Task: estimate the r2SCAN result for C1 Mg1 Pd1 [P3] (remark: the magnetic order is undecided).
Answer: net moment 0.03 μB/atom

Task: estimate the HSE06 result for AgTiO3 [Cmmm].
Answer: volume 11.6 Å³/atom